| formula | symmetry | theory | near-Fermi-level density of states (DOS, window half-width ≈ 0.4 eV) [states/eV per atom] |
|---|---|---|---|
| hexagonal AuAgNa2Te2 | P-6m2 | PBEsol | 0.039 |